Computed values

Within r²SCAN+rVV10, a surface Rh atom (bonded to 9 Rh, and to N of the adsorbate; 0.1 Å above the adsorbate-free surface's top heavy atom; one of 2 alike) beside intact adsorbed NH2 on Rh(111) (clean surface) (adsorbed at an areal density of 1.01/nm²) is found to have a minimum Rh–Rh bond length of 2.66 Å, an upper end of the Rh–Rh bond-length range of 2.74 Å and a bond length between surface Rh and adsorbate N of 2.05 Å.